When tetragonal In4Sc3Lu (space group I4/mmm) is calculated with r²SCAN+SOC, the cell volume per atom is 22.8 Å^3/atom.
We ran r²SCAN on trigonal Be7CdS5Se3 (space group P3m1) ((0001) in-plane biaxial strain of +1.5%, no out-of-plane cell relaxation) and found that its lowest zone-center optical phonon frequency (negative if imaginary) is 39.01 cm-1, its ε∞ (isotropic average) is 5.264, its directionally averaged long-wavelength refractive index is 2.294 and its linear birefringence (e-ray index minus o-ray index) is 0.036.
We ran PBEsol on tetragonal Al2GaInN4 (space group P-42m) (under 10 GPa) and found that its theoretical band gap is 2.18 eV.
We ran r²SCAN on Rb2AsPS4 (space group P1) and found that its cell volume per atom is 31.5 Å^3/atom.